DFT results

- wurtzite CuCl [P63mc], +0.8% uniaxial strain along [1-100]: DFT (PBE) lowest Γ-point phonon frequency excluding acoustic modes (imaginary reported as negative) 35.20 1/cm